Simulation summary

Formula  System  Theory  Minimum bond length from adsorbed-species aluminum to surface nickel [Å]  Shortest Al(adsorbate)–Al(surface) bond length [Å]  Intramolecular Al–N bond length of the adsorbed species [Å]  Intramolecular C–N bond length of the adsorbed species [Å]
Al(N(CH3)2) adsorbed on Al/Ni-terminated NiAl(110) precovered with 7.5 Cl per nm²  0.94 nm² cell  rev-vdW-DF2  2.39  3.09  1.81  1.45